According to LDA, tetragonal ZnTl$_2$Se$_4$ (I$\bar{4}$, No. 82) (in the unit cell of ZnIn$_2$Se$_4$) (remark: doubtful: the gap is so narrow that the bands may be crossed or inverted) has a computed bandgap energy of 0.03 eV.